a-HfO2 between two Ti3AlC(001) contacts, Ti atom (bonded to 1 H at 1.96 Å, 2 C at 2.07 Å and 2 Al at 2.86 to 2.99 Å; bonded to the added H; 2.2 Å into the electrode from the electrode's other outer plane) at interstitial H (4.0 Å into the electrode from the electrode's outer plane) in a stack by r2SCAN (remark: one small model of the interface; the stack's own moments are left out) => topological (Bader) charge of Ti in the ground state 1.29 e
trimolybdenum silicide [Pm-3n, cubic], titanium-for-silicon substitution (Ti_Si) by r2SCAN => net Bader charge of titanium 1.22 e, local magnetic moment on Ti 0 μB, defect relaxation volume 5.2 Å3, shortest Ti-Mo interatomic distance 2.77 Å
monoclinic zirconia, titanium-for-zirconium substitution adjacent to a carbon-for-oxygen substitution (Ti_Zr–C_O), charge +2, on the O site with 3 Zr at 2.05 to 2.16 Å, atom: Ti with 6 O at 1.95 to 2.34 Å and 1 C at 1.98 Å, part of the defect by r2SCAN => QTAIM atomic charge of Ti in the ground state 2.08 e
amorphous SiO2 layer between (001)-oriented TiN electrodes with an additional 1.7 oxygen atoms per square nanometre, Ti atom (bonded to 5 N at 1.98 to 2.25 Å and 1 Si at 2.98 Å; 2.2 Å from the defect's centre; in the electrode's outer plane) at an O vacancy (2.0 Å into the amorphous SiO2 from the electrode's outer plane) in a stack by r2SCAN (remark: one small model of the interface) => topological (Bader) charge of Ti in the ground state 1.80 e